| crystal | case | theory | remark | highest-frequency Γ mode without LO–TO splitting [cm^-1] |
|---|---|---|---|---|
| ThCr2Si2-type SrCo2Si2 | ε_biax = +0.5% in the (001) plane | PBEsol | without LO-TO splitting | 393 |